Computed values

OH-terminated amorphous SiO2 (4.1 OH nm⁻²), reaction [C7H17NO2Si]H* + Ru(EtCp)2 → [C7H17NO2Si]Ru(EtCp)* + EtCpH (Ru(EtCp)2 = bis(ethylcyclopentadienyl)ruthenium) at a full inhibitor layer of (3-aminopropyl)triethoxysilane (bound by APTES + H* → SiC7H18NO2* + C2H6O; 1.4 per nm²), less one molecule per cell,, 1.45 nm² cell, gas at 10 Pa; transition-state theory on optB88-vdW//r2SCAN+rVV10 (remark: not checked against measurements; an unconfirmed saddle; one patch of a glass that a learned potential made; other bonds change too; the separated products may be too high; the slab has a lower form; with estimated vibrations); log10 of the net rate per site in s⁻¹, ignoring competing reactions (250 °C): -18.0; log10 of the net rate per site in s⁻¹, ignoring competing reactions (350 °C): -15.4
bare amorphous HfO2 surface, reaction O-[C3H9Si]* + Hf(NMe2)4 → O-Hf(NMe2)3* + [C3H9Si]NMe2 (Hf(NMe2)4 = tetrakis(dimethylamido)hafnium) at a full inhibitor layer of (dimethylamino)trimethylsilane (bound by SiMe3(NMe2) → SiC3H9* + C2H6N*; 0.8 per nm²), 1.19 nm² cell; r2SCAN+rVV10 (remark: not checked against measurements; one patch of a glass that a learned potential made); transition-state energy (relative to the separated reactants): -0.72 eV; activation barrier (from the adsorbed state): 1.36 eV; reaction energy (from the separated reactants to the adsorbed products): -2.14 eV; reaction energy (from the separated reactants to the separated products): -1.21 eV
(111)-oriented TiN terminated by a full monolayer of fluorine instead of the next plane of nitrogen, reaction MoOCl4 → MoCl4* + O* (in which further bonds part too), 0.93 nm² cell, gas at 10 Pa; transition-state theory on rev-vdW-DF2//r2SCAN+rVV10 (remark: this method missed its lab check on sticking probabilities; a structure isn't fully relaxed; its electronic state is in doubt; other bonds change too; the path was followed in a higher electronic state; the saddle may be that of another motion); log10 of the reverse rate constant in s⁻¹ (250 °C): -3.6; log10 of the reaction probability per collision (250 °C): -5.0
W(110), with half a layer of O in threefold hollows (2×1), reaction [C4H9S]* + MoCl5 → Cl* + [C4H9S]MoCl4 at a full inhibitor layer of butanethiol (bound by BuSH → C4H9S* + ½ H2; 5.3 per nm²), 1.70 nm² cell; rev-vdW-DF2//r2SCAN+rVV10 (remark: not checked against measurements); reaction energy (from the separated reactants to the adsorbed products): -1.19 eV; reaction energy (from the separated reactants to the separated products): 0.04 eV